Relaxed structures from a DFT study of Ag on Ge's site at the perfect screw dislocation in Ge (Fd-3m)

They can include metastable forms and reference structures, such as a clean host or a free molecule. Learned potentials proposed many of the starting structures, and made any amorphous part.

The defect in the dipole's cell (AgGe575, charge +1), relaxed in r2SCAN:
576
Lattice="21.2816 -19.7002 2.0054 20.7081 19.7002 -2.014 0 0 16.0607" pbc="T T T"
Ge 30.176 10.25 -0.992
Ge 27.841 9.479 -0.761
Ge 13.864 6.906 -0.667
Ge 13.867 9.368 -0.734
Ge 25.527 6.195 -0.557
Ge 16.186 10.204 -0.588
Ge 23.176 10.285 -0.564
Ge 25.486 13.589 -0.6
Ge 18.556 6.139 -0.493
Ge 20.871 6.982 -0.48
Ge 20.858 9.442 -0.523
Ge 16.181 12.665 -0.549
Ge 23.165 12.747 -0.51
Ge 18.496 13.508 -0.47
Ge 18.59 3.68 -0.347
Ge 18.466 15.966 -0.322
Ge 20.774 16.824 -0.305
Ge 14.191 -0.473 0.045
Ge 16.449 0.38 -0.037
Ge 40.792 0.399 0.024
Ge 20.713 19.279 -0.042
Ge 5.836 0.47 0.088
Ge 30.078 0.522 0.305
Ge 14.117 -2.938 0.373
Ge 27.99 -2.823 0.447
Ge 5.713 2.919 0.373
Ge 36.069 3.619 0.418
Ge 33.757 2.748 0.549
Ge 8.046 3.67 0.626
Ge 11.837 -3.875 0.669
Ge 8.044 6.15 0.724
Ge 30.433 -7.016 0.837
Ge 11.827 -6.295 0.752
Ge 31.357 6.963 0.895
Ge 10.355 9.421 0.989
Ge 31.361 9.428 0.964
Ge 9.473 -6.988 1.092
Ge 10.358 6.953 1.079
Ge 32.765 -6.269 1.167
Ge 29.009 6.261 1.231
Ge 12.688 10.202 1.23
Ge 32.61 -3.845 1.299
Ge 29.005 3.833 1.315
Ge 26.679 10.289 1.295
Ge 7.06 -2.776 1.444
Ge 12.752 2.8 1.396
Ge 15.05 6.11 1.388
Ge 17.361 9.403 1.437
Ge 24.351 9.471 1.426
Ge 26.673 12.758 1.354
Ge 15.007 13.487 1.445
Ge 15.071 3.646 1.544
Ge 22.046 6.168 1.536
Ge 17.371 6.943 1.487
Ge 24.362 7.011 1.461
Ge 19.678 10.244 1.483
Ge 19.665 12.703 1.531
Ge 21.979 13.547 1.522
Ge 4.745 -3.642 1.569
Ge 26.717 2.916 1.59
Ge 34.957 -2.967 1.653
Ge 10.752 -0.567 1.674
Ge 19.767 2.858 1.696
Ge 22.073 3.707 1.676
Ge 21.942 16.004 1.672
Ge 34.918 -0.512 1.947
Ge 26.649 0.456 1.915
Ge 17.545 -0.451 2.031
Ge 24.391 -0.399 1.986
Ge 2.289 0.441 1.994
Ge 12.97 0.371 1.959
Ge 19.847 0.404 1.978
Ge 37.258 0.354 2.024
Ge 6.971 -0.341 2.118
Ge 20.033 -16.845 2.289
Ge 22.34 -15.988 2.303
Ge 22.247 -3.698 2.29
Ge 17.599 -2.909 2.273
Ge 24.56 -2.845 2.326
Ge 22.318 -13.529 2.436
Ge 19.957 -7 2.433
Ge 22.273 -6.156 2.436
Ge 15.291 -3.754 2.381
Ge 29.32 -3.614 2.437
Ge 37.242 2.811 2.378
Ge 4.547 3.746 2.386
Ge 17.657 -12.767 2.483
Ge 24.634 -12.688 2.506
Ge 17.649 -10.304 2.532
Ge 24.631 -10.227 2.534
Ge 19.968 -9.461 2.482
Ge 15.303 -6.212 2.524
Ge 15.337 -13.611 2.582
Ge 26.945 -6.924 2.582
Ge 10.623 -2.893 2.616
Ge 12.987 -9.499 2.744
Ge 26.949 -9.382 2.665
Ge 12.989 -7.047 2.746
Ge 29.27 -6.079 2.749
Ge 32.556 3.631 2.688
Ge 9.199 3.007 2.758
Ge 32.553 6.105 2.824
Ge 30.161 0.535 2.988
Ge 9.101 0.598 3.046
Ge 30.178 10.263 3.028
Ge 33.971 -7.038 3.217
Ge 8.299 -6.131 3.17
Ge 30.219 2.969 3.238
Ge 11.548 6.117 3.157
Ge 8.313 -3.656 3.287
Ge 11.551 3.644 3.307
Ge 27.853 7.012 3.296
Ge 13.862 9.404 3.283
Ge 27.848 9.475 3.279
Ag 31.58 -2.858 3.363
Ge 13.87 6.935 3.353
Ge 16.187 10.218 3.427
Ge 23.172 10.277 3.449
Ge 25.481 13.578 3.401
Ge 18.549 6.132 3.518
Ge 25.53 6.198 3.465
Ge 20.865 6.976 3.531
Ge 20.854 9.436 3.488
Ge 16.178 12.678 3.464
Ge 23.162 12.738 3.501
Ge 18.493 13.518 3.548
Ge 36.258 -3.753 3.607
Ge 3.538 -2.836 3.637
Ge 16.265 2.82 3.609
Ge 25.553 3.739 3.594
Ge 38.573 -2.908 3.7
Ge 23.247 2.892 3.704
Ge 18.578 3.671 3.663
Ge 18.459 15.978 3.694
Ge 20.766 16.829 3.714
Ge 27.996 -0.348 3.854
Ge 3.376 -0.392 3.991
Ge 21.017 -0.42 4.013
Ge 38.528 -0.449 3.961
Ge 16.309 0.372 3.983
Ge 23.302 0.437 3.983
Ge 40.832 0.405 4.002
Ge 20.691 19.283 4
Ge 13.989 -0.488 4.094
Ge 33.899 0.353 4.092
Ge 5.635 0.46 4.068
Ge 23.523 -16.804 4.28
Ge 18.851 -16.036 4.331
Ge 18.773 -3.729 4.295
Ge 21.082 -2.875 4.267
Ge 18.794 -6.188 4.435
Ge 25.815 -3.643 4.373
Ge 14.112 -2.937 4.386
Ge 28.179 -2.79 4.431
Ge 5.713 2.925 4.389
Ge 18.83 -13.572 4.47
Ge 25.813 -13.495 4.515
Ge 21.148 -12.723 4.453
Ge 21.142 -10.261 4.491
Ge 23.463 -9.417 4.527
Ge 16.478 -7.028 4.518
Ge 23.459 -6.954 4.467
Ge 36.064 3.643 4.451
Ge 14.17 -12.788 4.638
Ge 16.482 -9.489 4.556
Ge 25.784 -6.106 4.555
Ge 11.779 -3.688 4.645
Ge 31.721 -0.617 4.571
Ge 33.745 2.799 4.617
Ge 28.135 -12.671 4.685
Ge 14.167 -10.331 4.701
Ge 28.138 -10.208 4.69
Ge 7.992 3.865 4.678
Ge 30.468 -6.92 4.83
Ge 11.782 -6.168 4.753
Ge 8.003 6.288 4.751
Ge 30.466 -9.4 4.932
Ge 31.364 6.947 4.899
Ge 31.359 9.416 4.972
Ge 10.362 9.454 4.995
Ge 9.466 -6.969 5.117
Ge 10.355 6.985 5.08
Ge 32.807 -6.15 5.161
Ge 12.683 10.253 5.244
Ge 32.945 -3.685 5.334
Ge 29.051 6.141 5.253
Ge 26.661 10.312 5.305
Ge 7.07 -2.816 5.423
Ge 12.763 2.76 5.442
Ge 29.061 3.659 5.363
Ge 15.05 6.093 5.397
Ge 17.361 9.401 5.448
Ge 24.345 9.471 5.442
Ge 26.655 12.769 5.372
Ge 22.038 6.172 5.549
Ge 17.37 6.937 5.501
Ge 24.353 7.01 5.475
Ge 19.68 10.242 5.496
Ge 19.671 12.704 5.542
Ge 15.012 13.498 5.466
Ge 21.987 13.55 5.534
Ge 4.75 -3.661 5.569
Ge 26.727 2.912 5.604
Ge 15.079 3.623 5.561
Ge 35.211 -2.896 5.675
Ge 9.068 0.553 5.688
Ge 19.759 2.86 5.705
Ge 22.066 3.712 5.684
Ge 21.953 16.01 5.681
Ge 26.857 0.462 5.887
Ge 17.541 -0.455 5.992
Ge 6.853 -0.387 5.981
Ge 24.534 -0.39 5.993
Ge 35.214 -0.434 5.974
Ge 19.824 0.404 5.961
Ge 37.465 0.407 6.038
Ge 12.851 0.325 6.123
Ge 2.285 0.437 6.062
Ge 20.047 -16.84 6.295
Ge 22.354 -15.991 6.311
Ge 22.28 -3.687 6.296
Ge 17.592 -2.91 6.276
Ge 24.605 -2.838 6.332
Ge 22.331 -13.531 6.447
Ge 15.286 -3.758 6.397
Ge 37.295 2.845 6.383
Ge 4.541 3.742 6.399
Ge 17.66 -12.755 6.503
Ge 24.646 -12.687 6.52
Ge 17.654 -10.293 6.549
Ge 24.639 -10.228 6.549
Ge 19.973 -9.451 6.5
Ge 19.966 -6.991 6.451
Ge 15.302 -6.217 6.53
Ge 22.285 -6.146 6.453
Ge 15.341 -13.594 6.611
Ge 26.962 -6.941 6.604
Ge 29.318 -3.644 6.625
Ge 9.199 2.879 6.624
Ge 12.981 -9.497 6.728
Ge 26.964 -9.408 6.677
Ge 12.98 -7.036 6.709
Ge 32.515 3.64 6.744
Ge 29.286 -6.115 6.789
Ge 10.622 -3.021 6.777
Ge 32.531 6.115 6.851
Ge 30.175 10.25 7.035
Ge 10.721 -0.61 7.06
Ge 31.753 -0.579 7.135
Ge 33.959 -6.967 7.248
Ge 8.276 -6.127 7.194
Ge 11.526 6.117 7.157
Ge 8.27 -3.657 7.335
Ge 31.66 -3.001 7.266
Ge 11.51 3.641 7.285
Ge 13.862 6.916 7.348
Ge 27.841 7.026 7.258
Ge 13.863 9.383 7.274
Ge 27.84 9.478 7.262
Ge 30.205 2.879 7.409
Ge 16.184 10.208 7.438
Ge 25.484 13.588 7.43
Ge 18.556 6.14 7.535
Ge 25.529 6.191 7.469
Ge 20.87 6.982 7.55
Ge 20.857 9.444 7.506
Ge 23.175 10.286 7.466
Ge 16.182 12.67 7.479
Ge 23.163 12.748 7.521
Ge 3.56 -2.841 7.642
Ge 16.284 2.825 7.632
Ge 25.547 3.732 7.607
Ge 18.498 13.511 7.56
Ge 36.326 -3.75 7.669
Ge 23.238 2.89 7.707
Ge 18.59 3.68 7.681
Ge 18.491 15.968 7.722
Ge 20.79 16.825 7.734
Ge 38.613 -2.897 7.751
Ge 23.291 0.431 7.944
Ge 3.516 -0.393 8.013
Ge 20.989 -0.42 7.997
Ge 27.868 -0.384 8.031
Ge 38.542 -0.445 8.032
Ge 33.899 0.347 7.953
Ge 16.448 0.378 7.989
Ge 40.821 0.413 8.05
Ge 20.72 19.28 7.991
Ge 14.19 -0.474 8.072
Ge 5.834 0.47 8.117
Ge 23.515 -16.804 8.306
Ge 18.887 -16.006 8.341
Ge 18.77 -3.723 8.3
Ge 21.081 -2.874 8.267
Ge 18.786 -6.183 8.448
Ge 25.77 -3.66 8.41
Ge 14.114 -2.938 8.4
Ge 30.063 0.576 8.411
Ge 5.713 2.919 8.402
Ge 18.851 -13.552 8.481
Ge 25.811 -13.5 8.54
Ge 21.162 -12.712 8.463
Ge 21.15 -10.255 8.504
Ge 23.467 -9.415 8.54
Ge 16.47 -7.026 8.533
Ge 23.459 -6.957 8.484
Ge 28.092 -2.815 8.537
Ge 36.087 3.64 8.452
Ge 16.477 -9.486 8.572
Ge 25.779 -6.12 8.57
Ge 33.776 2.777 8.594
Ge 14.154 -12.773 8.659
Ge 14.15 -10.304 8.715
Ge 28.128 -10.208 8.739
Ge 11.834 -3.875 8.697
Ge 8.045 3.669 8.654
Ge 28.124 -12.663 8.752
Ge 11.826 -6.295 8.781
Ge 8.043 6.148 8.752
Ge 30.466 -6.963 8.871
Ge 31.355 6.973 8.925
Ge 30.463 -9.432 8.959
Ge 10.357 9.417 9.018
Ge 31.361 9.434 8.993
Ge 9.472 -6.987 9.12
Ge 10.357 6.95 9.105
Ge 32.781 -6.166 9.243
Ge 12.694 10.182 9.249
Ge 28.992 3.868 9.348
Ge 29 6.286 9.259
Ge 26.679 10.288 9.322
Ge 32.791 -3.693 9.388
Ge 12.75 2.8 9.422
Ge 15.048 6.109 9.406
Ge 26.673 12.757 9.383
Ge 7.056 -2.778 9.474
Ge 17.368 6.941 9.515
Ge 24.362 7.01 9.487
Ge 17.358 9.404 9.466
Ge 24.351 9.47 9.454
Ge 19.675 10.243 9.514
Ge 15.008 13.479 9.478
Ge 4.739 -3.644 9.601
Ge 26.715 2.921 9.621
Ge 15.069 3.644 9.566
Ge 22.046 6.167 9.564
Ge 19.661 12.703 9.564
Ge 21.976 13.545 9.555
Ge 35.115 -2.932 9.656
Ge 10.751 -0.568 9.703
Ge 19.766 2.858 9.723
Ge 22.073 3.706 9.701
Ge 21.941 16.002 9.715
Ge 26.634 0.457 9.938
Ge 35.014 -0.483 9.97
Ge 24.377 -0.396 10.016
Ge 2.292 0.44 10.027
Ge 12.969 0.37 9.986
Ge 19.846 0.403 10.002
Ge 37.323 0.38 10.05
Ge 17.544 -0.451 10.056
Ge 6.966 -0.344 10.148
Ge 20.047 -16.833 10.317
Ge 22.351 -15.98 10.332
Ge 22.242 -3.698 10.313
Ge 17.599 -2.909 10.295
Ge 24.547 -2.842 10.346
Ge 15.291 -3.753 10.406
Ge 37.266 2.83 10.407
Ge 4.544 3.738 10.417
Ge 22.325 -13.522 10.465
Ge 17.665 -12.757 10.514
Ge 24.639 -12.683 10.536
Ge 19.97 -9.457 10.511
Ge 19.959 -6.997 10.462
Ge 22.273 -6.155 10.465
Ge 15.346 -13.595 10.615
Ge 17.653 -10.297 10.562
Ge 24.636 -10.223 10.565
Ge 26.956 -6.92 10.627
Ge 15.302 -6.211 10.553
Ge 10.623 -2.894 10.645
Ge 26.952 -9.379 10.7
Ge 29.313 -3.649 10.679
Ge 32.554 3.648 10.722
Ge 12.988 -9.495 10.774
Ge 12.989 -7.044 10.775
Ge 29.294 -6.123 10.815
Ge 9.196 3.003 10.788
Ge 32.549 6.117 10.854
Ge 30.082 0.616 11.019
Ge 9.098 0.594 11.076
Ge 30.178 10.266 11.058
Ge 33.983 -7.067 11.242
Ge 8.299 -6.132 11.199
Ge 11.546 6.107 11.185
Ge 8.312 -3.656 11.316
Ge 30.2 3.024 11.276
Ge 11.55 3.637 11.335
Ge 27.848 7.023 11.33
Ge 13.866 9.377 11.305
Ge 27.846 9.482 11.312
Ge 31.614 -2.885 11.387
Ge 13.872 6.915 11.378
Ge 25.482 13.575 11.432
Ge 18.547 6.13 11.547
Ge 25.526 6.202 11.495
Ge 20.853 9.434 11.518
Ge 16.183 10.209 11.46
Ge 23.172 10.275 11.478
Ge 16.173 12.671 11.5
Ge 23.162 12.736 11.532
Ge 16.263 2.822 11.637
Ge 25.545 3.744 11.622
Ge 20.864 6.974 11.56
Ge 18.486 13.514 11.583
Ge 36.284 -3.763 11.653
Ge 38.587 -2.912 11.746
Ge 3.537 -2.84 11.675
Ge 23.24 2.895 11.734
Ge 18.578 3.669 11.692
Ge 18.44 15.973 11.747
Ge 20.753 16.824 11.76
Ge 27.953 -0.337 11.9
Ge 38.543 -0.454 12
Ge 3.373 -0.396 12.026
Ge 21.006 -0.419 12.042
Ge 16.31 0.372 12.012
Ge 23.288 0.441 12.012
Ge 40.84 0.403 12.039
Ge 20.684 19.278 12.041
Ge 13.989 -0.487 12.122
Ge 33.965 0.372 12.085
Ge 5.632 0.454 12.102
Ge 23.522 -16.808 12.312
Ge 18.762 -3.729 12.32
Ge 21.064 -2.875 12.286
Ge 18.869 -16.023 12.361
Ge 25.733 -3.645 12.417
Ge 14.115 -2.937 12.414
Ge 31.747 -0.57 12.356
Ge 5.708 2.917 12.421
Ge 18.838 -13.563 12.5
Ge 25.807 -13.506 12.546
Ge 21.153 -12.719 12.483
Ge 21.142 -10.259 12.521
Ge 16.476 -7.027 12.547
Ge 23.451 -6.957 12.497
Ge 18.79 -6.188 12.463
Ge 28.045 -2.781 12.516
Ge 36.072 3.646 12.478
Ge 16.482 -9.487 12.586
Ge 23.46 -9.418 12.557
Ge 25.769 -6.112 12.587
Ge 33.754 2.802 12.632
Ge 14.17 -12.783 12.67
Ge 28.126 -12.691 12.715
Ge 14.167 -10.327 12.732
Ge 28.125 -10.235 12.723
Ge 11.78 -3.687 12.674
Ge 7.987 3.853 12.71
Ge 11.783 -6.167 12.783
Ge 7.995 6.271 12.783
Ge 30.456 -6.994 12.891
Ge 31.36 6.953 12.93
Ge 30.453 -9.455 12.973
Ge 10.356 9.413 13.033
Ge 31.359 9.42 13.003
Ge 9.467 -6.967 13.147
Ge 10.35 6.955 13.115
Ge 32.812 -6.311 13.226
Ge 32.821 -3.894 13.311
Ge 29.044 6.157 13.291
Ge 12.69 10.175 13.285
Ge 26.661 10.312 13.34
Ge 29.048 3.679 13.403
Ge 15.049 6.09 13.432
Ge 26.657 12.769 13.405
Ge 7.073 -2.819 13.455
Ge 12.763 2.759 13.474
Ge 17.37 6.933 13.532
Ge 24.351 7.011 13.507
Ge 17.361 9.396 13.481
Ge 24.345 9.471 13.473
Ge 19.68 10.239 13.527
Ge 14.994 13.476 13.506
Ge 4.754 -3.664 13.602
Ge 26.714 2.927 13.636
Ge 15.079 3.621 13.594
Ge 22.036 6.172 13.58
Ge 19.67 12.701 13.575
Ge 21.986 13.547 13.565
Ge 35.091 -2.948 13.655
Ge 9.068 0.549 13.72
Ge 19.757 2.86 13.736
Ge 22.063 3.713 13.717
Ge 21.955 16.008 13.715
Ge 26.825 0.48 13.926
Ge 17.538 -0.453 14.024
Ge 35.177 -0.484 13.997
Ge 6.853 -0.391 14.014
Ge 24.508 -0.386 14.025
Ge 19.821 0.404 13.994
Ge 2.279 0.432 14.098
Ge 37.434 0.371 14.064
Ge 12.852 0.323 14.155
Ge 20.048 -16.844 14.328
Ge 22.353 -15.995 14.343
Ge 22.229 -3.691 14.326
Ge 17.591 -2.908 14.307
Ge 15.285 -3.757 14.428
Ge 24.531 -2.836 14.358
Ge 37.277 2.818 14.412
Ge 4.535 3.732 14.431
Ge 22.327 -13.536 14.478
Ge 17.661 -12.755 14.533
Ge 19.97 -9.454 14.529
Ge 19.957 -6.995 14.481
Ge 22.272 -6.15 14.48
Ge 15.343 -13.593 14.641
Ge 24.64 -12.696 14.551
Ge 17.652 -10.294 14.579
Ge 24.629 -10.239 14.578
Ge 26.942 -6.962 14.63
Ge 15.303 -6.216 14.56
Ge 29.241 -3.667 14.63
Ge 26.952 -9.426 14.707
Ge 12.98 -7.034 14.74
Ge 9.199 2.874 14.657
Ge 12.982 -9.495 14.759
Ge 29.262 -6.142 14.82
Ge 10.627 -3.023 14.809
Ge 32.512 3.633 14.763
Ge 32.528 6.109 14.877
Ge 31.721 -0.651 14.995
Ge 10.723 -0.612 15.091
Ge 8.278 -6.128 15.226
Ge 31.592 -3.07 15.224
Ge 11.527 6.109 15.195
Ge 33.976 -7.08 15.277
Ge 11.511 3.634 15.321
Ge 27.842 7.025 15.3
Ge 8.275 -3.658 15.367
Ge 30.206 2.855 15.424
Ge 25.543 3.738 15.644
Ge 36.201 -3.769 15.688
Ge 3.561 -2.842 15.674
Ge 16.284 2.827 15.668
Ge 23.235 2.893 15.741
Ge 38.528 -2.916 15.789
Ge 33.836 0.304 15.949
Ge 3.517 -0.393 16.045
Ge 20.985 -0.419 16.033
Ge 27.847 -0.384 16.047
Ge 23.286 0.436 15.984
Ge 38.502 -0.462 16.072
Ge 23.509 -16.811 16.339
Ge 18.761 -3.724 16.338
Ge 21.069 -2.874 16.308
Ge 18.871 -16.024 16.371
Ge 25.695 -3.678 16.41
Ge 18.841 -13.566 16.512
Ge 21.154 -12.723 16.494
Ge 21.141 -10.265 16.534
Ge 23.441 -6.969 16.51
Ge 18.784 -6.185 16.479
Ge 25.802 -13.512 16.571
Ge 16.476 -9.489 16.603
Ge 23.457 -9.426 16.57
Ge 16.468 -7.028 16.565
Ge 25.757 -6.134 16.591
Ge 14.151 -12.777 16.688
Ge 14.149 -10.307 16.745
Ge 28.113 -12.682 16.782
Ge 28.111 -10.234 16.767
Ge 30.443 -9.471 16.988
